interstitial Cu in amorphous ZrSiO4, mean over cells' lowest sites
functional: HSE06 on r2SCAN geometries
remark: not checked against measurements; a learned potential made the glass
ε(+2/+1) − E_v: 2.32 eV

baddeleyite-type HfO2, arsenic dopant on a hafnium site (AsHf), net spin 1 μB at charge 0 and 0 μB at charge -1
functional: HISS
remark: one charge is never the lowest (negative U); this method missed its lab check
ε(0/-1) − E_v: 2.34 eV
E_c − ε(0/-1): 4.24 eV

CH2 on Se's site in free-standing monolayer 2H-WSe2
functional: DFT-HSE06
remark: such values missed their lab check
ε(0/-1) − E_v: 2.21 eV
E_c − ε(0/-1): -0.14 eV
(0/-1) charge transition level relative to the vacuum level: -3.26 eV

monoclinic ZrO2 [P21/c], Si on O's site, on the 4e site with 3 Zr + 1 O neighbours at a mean 2.21 Å
functional: G0W0@r2SCAN + r2SCAN relaxation energies
remark: the host's gap may be too narrow; the carriers probably lie mostly on the host's atoms; not converged with the cell's size; not checked against measurements
ε(0/-2) − E_v: 4.65 eV

zinc-blende BP, interstitial tungsten (W_i)
functional: DFT-HSE06
remark: a lower state may be missing; spin-orbit coupling matters here, and is left out; less sure for a partly filled d or f shell; a charge may not be stable; this method missed its lab check
ε(+2/+1) − E_v: 0.25 eV
E_c − ε(+2/+1): 1.71 eV

hexagonal La2O3 [P-3m1], interstitial Ru
functional: DD-RSH-CAM
remark: a lower state may be missing; less sure for a partly filled d or f shell; r2SCAN misplaces the host's 4f levels; an unsure finite-size correction; the host's gap may be too wide; this method missed its lab check
ε(+5/+4) − E_v: 1.51 eV
E_c − ε(+5/+4): 4.77 eV

ceria (CeO2), phosphorus dopant on an oxygen site (PO)
functional: DD-RSH-CAM
remark: a charge may not be stable; r2SCAN misplaces the host's 4f levels; this method missed its lab check
ε(+5/-1) − E_v: 3.60 eV
E_c − ε(+5/-1): 1.54 eV

2H-AlN, hydrogen–germanium defect pair (H_i–Ge_Al), in its lowest form at each charge
functional: DFT-r2SCAN
remark: the pair may not be bound; not checked against measurements
ε(0/-2) − E_v: 4.49 eV
pressure coefficient of ε(0/-2) − E_V: 31 meV/GPa
pressure dependence of the (0/-2) level depth below E_C, d(E_C − E_T)/dP: 11 meV/GPa

ZrHfO4 [#65], interstitial tantalum (Ta_i)
functional: r2SCAN with HSE06 band edges
remark: a lower state may be missing; spin-orbit coupling matters here, and is left out; less sure for a partly filled d or f shell; the host's gap may be too narrow
ε(0/-1) − E_v: 4.45 eV
E_c − ε(0/-1): 0.85 eV

ζ-Nb2O5, phosphorus dopant on a niobium site (PNb)
functional: DFT-HSE06
remark: a charge may not be stable; the host's gap is unsure
ε(0/-2) − E_v: 3.90 eV
E_c − ε(0/-2): 0.27 eV

cubic Sc2O3 [Ia-3], Cu on Sc's site, on the 8a site with 6 O neighbours at a mean 2.12 Å
functional: DD-RSH-CAM
remark: less sure for a partly filled d or f shell; the host's gap may be too wide; this method missed its lab check
ε(+2/0) − E_v: 1.16 eV
E_c − ε(+2/0): 6.11 eV
ε(0/-1) − E_v: 2.14 eV
E_c − ε(0/-1): 5.14 eV
ε(-1/-2) − E_v: 5.77 eV
E_c − ε(-1/-2): 1.51 eV

alpha-Si3N4 [#159], phosphorus dopant on a nitrogen site (PN), on the 6c site with 3 Si neighbours at a mean 1.73 Å
functional: G0W0@r2SCAN + r2SCAN relaxation energies
remark: the host's gap may be too narrow; not converged with the cell's size; not checked against measurements
ε(+2/+1) − E_v: 0.81 eV
ε(+1/0) − E_v: 1.20 eV
ε(0/-2) − E_v: 5.44 eV

alpha-Al2O3 [#167], oxygen–oxygen defect pair (O_i–O_i), in its lowest form at each charge
functional: DD-r2SCAN
remark: not checked against measurements
ε(+2/+1) − E_v: 1.96 eV
pressure coefficient of ε(+2/+1) − E_V: -19 meV/GPa
pressure dependence of the (+2/+1) level depth below E_C, d(E_C − E_T)/dP: 69 meV/GPa

substitutional Sn on the Mo site next to S vacancy in freestanding 2H-MoS2 monolayer
functional: r2SCAN+rVV10
remark: such values missed their lab check
ε(-1/-2) − E_v: 1.97 eV
E_c − ε(-1/-2): -0.20 eV
(-1/-2) charge transition level relative to the vacuum level: -4.19 eV

C_Se defect in a free-standing 1T-HfSe2 monolayer
functional: DFT-HSE06
remark: a charge is only barely stable; such values missed their lab check
ε(+2/+1) − E_v: 0.03 eV
E_c − ε(+2/+1): 1.33 eV
(+2/+1) charge transition level relative to the vacuum level: -6.10 eV

Si2ON2 [Cmc21], Re on Si's site
functional: r2SCAN with HSE06 band edges
remark: spin-orbit coupling matters here, and is left out; less sure for a partly filled d or f shell; a charge may not be stable; an unsure finite-size correction; the carriers may be the host's own; the host's gap may be too narrow
ε(-3/-4) − E_v: 6.37 eV
E_c − ε(-3/-4): 0.25 eV

cubic TiSrO3 [#221], interstitial tungsten (W_i)
functional: G0W0@r2SCAN + r2SCAN relaxation energies
remark: a lower state may be missing; spin-orbit coupling matters here, and is left out; less sure for a partly filled d or f shell; the host's gap is unsure; a doubtful quasiparticle; not converged with the cell's size; not checked against measurements
ε(+5/+4) − E_v: 2.74 eV

alpha-quartz SiO2 [P3221], interstitial H next to interstitial H, net spin 1 μB at charge -1 and 0 μB at charge -2
functional: DFT-r2SCAN
remark: one charge is never the lowest (negative U); the pair isn't bound at some charges; this method missed its lab check
ε(-1/-2) − E_v: 4.90 eV
E_c − ε(-1/-2): 1.70 eV

wurtzite CdS [#186], silicon dopant on a sulfur site (SiS)
functional: DFT-HSE06
ε(+4/+2) − E_v: 0.72 eV
E_c − ε(+4/+2): 1.51 eV
ε(+2/0) − E_v: 1.20 eV
E_c − ε(+2/0): 1.02 eV
ε(0/-1) − E_v: 1.58 eV
E_c − ε(0/-1): 0.64 eV

cubic BAs [#216], tin dopant on an arsenic site (SnAs)
functional: r2SCAN with HSE06 band edges
remark: this method missed its lab check
ε(0/-1) − E_v: 0.23 eV
E_c − ε(0/-1): 1.59 eV

4H-SiC, nickel dopant on a silicon site (NiSi), on the hexagonal site of Si, net spin 2 μB at charge 0 and 3 μB at charge -1
functional: DFT-HSE06
ε(0/-1) − E_v: 0.83 eV
E_c − ε(0/-1): 2.31 eV

β-MoSi2 [#180], interstitial boron (B_i)
functional: DD-RSH-CAM
remark: an unsure finite-size correction; a lower state may be missing; a charge may not be stable; this method missed its lab check
ε(+3/+2) − E_v: 0.20 eV
E_c − ε(+3/+2): 0.16 eV
ε(+2/+1) − E_v: 0.27 eV
E_c − ε(+2/+1): 0.09 eV

O on Te's site beside a vacancy of Te across the layer in free-standing monolayer 2H-MoTe2
functional: dielectric-dependent range-separated hybrid r2SCAN
remark: such values missed their lab check
ε(+2/+1) − E_v: -0.07 eV
E_c − ε(+2/+1): 1.97 eV
(+2/+1) charge transition level relative to the vacuum level: -5.47 eV
ε(+1/0) − E_v: 0.12 eV
E_c − ε(+1/0): 1.78 eV
(+1/0) charge transition level relative to the vacuum level: -5.28 eV

2H-WS2 [#194], antimony dopant on a sulfur site (SbS)
functional: DD-RSH-CAM
remark: may be too deep; this method missed its lab check
ε(0/-1) − E_v: 0.14 eV
E_c − ε(0/-1): 1.47 eV

c-Si, zinc–boron defect pair (ZnSi–BSi), in its lowest form at each charge
functional: DFT-HSE06
remark: the spin is unsure
ε(0/-1) − E_v: 0.24 eV
pressure coefficient of ε(0/-1) − E_V: -2 meV/GPa
pressure dependence of the (0/-1) level depth below E_C, d(E_C − E_T)/dP: -15 meV/GPa

trigonal Te, interstitial chlorine (Cl_i)
functional: r2SCAN+rVV10 with HSE06 band edges
remark: an unsure finite-size correction; a lower state may be missing; spin-orbit coupling matters here, and is left out; a charge may not be stable; this method missed its lab check
ε(+1/-1) − E_v: 0.53 eV
E_c − ε(+1/-1): 0.08 eV

YAl3N4 [Cm], B on N's site, an ordered alloy, on the 2a site with 2 Al + 2 Y neighbours at a mean 1.99 Å
functional: G0W0@r2SCAN + r2SCAN relaxation energies
remark: an unsure finite-size correction; the host's gap may be too narrow; not converged with the cell's size; not checked against measurements
ε(+5/+4) − E_v: 0.64 eV
ε(+4/+2) − E_v: 0.88 eV

an adatom of Na on free-standing monolayer 1T-SnS2
functional: dielectric-dependent range-separated hybrid r2SCAN
remark: a shallow level, mostly set by the cell's size; depends on the cell's size; such values missed their lab check
ε(+1/0) − E_v: 2.70 eV
E_c − ε(+1/0): 0.88 eV
(+1/0) charge transition level relative to the vacuum level: -5.33 eV

P_Se defect in a free-standing 1T-ZrSe2 monolayer
functional: rev-vdW-DF2
remark: such values missed their lab check
ε(+1/-1) − E_v: -0.15 eV
E_c − ε(+1/-1): 0.61 eV
(+1/-1) charge transition level relative to the vacuum level: -5.91 eV

Al5Y3O12 garnet, zirconium dopant on an aluminum site (ZrAl), on the 16a site with 6 O neighbours at a mean 1.92 Å
functional: DD-RSH-CAM
remark: less sure for a partly filled d or f shell; a lower state may be missing; a charge may not be stable; the host's gap may be too wide; this method missed its lab check
ε(+1/0) − E_v: 7.13 eV
E_c − ε(+1/0): 0.96 eV

Al_Hf defect in a free-standing 1T-HfS2 monolayer
functional: r2SCAN+rVV10 + SOC
remark: depends on the cell's size; a carrier spreads over the cell; one charge is never the lowest in HSE06 (negative U); such values missed their lab check
ε(+1/0) − E_v: -0.33 eV
E_c − ε(+1/0): 1.90 eV
(+1/0) charge transition level relative to the vacuum level: -6.97 eV
ε(0/-1) − E_v: 0.22 eV
E_c − ε(0/-1): 1.35 eV
(0/-1) charge transition level relative to the vacuum level: -6.42 eV

interstitial Be in amorphous SiO2, mean over cells' lowest sites
functional: r2SCAN+rVV10 on r2SCAN geometries
remark: not checked against measurements; a learned potential made the glass
ε(+2/0) − E_v: 2.78 eV